formula & symmetry & system & theory & remark & result \\
\hline
ZrTiCoPd & P4mm & (110) surface, 8.3 Å film & DFT-HSE06 & - & mean density of states in a window of roughly ±0.2 eV centred on E$_F$ 0.586 states/eV per atom \\
TaNiAl$_2$ & P4/mmm & (110) facet, 8.0 Å film & DFT-PBEsol & - & mean density of states in a window of roughly ±0.2 eV centred on E$_F$ 0.508 states/eV per atom \\
Fe$_2$CoNi & R3m & (11$\bar{2}$0) facet, 6.2 Å film & r2SCAN+rVV10 & doubtful: the cells may differ in a second way, such as a distortion that only some of them made, so their differences needn't come from the stated change & mean density of states in a window of roughly ±0.2 eV centred on E$_F$ 0.668 states/eV per atom; spin polarization near the Fermi level -62.13 % \\
Ta2Ni3 & P4/nmm & - & DFT-r2SCAN & - & mean density of states in a window of roughly ±0.2 eV centred on E$_F$ 0.435 states/eV per atom \\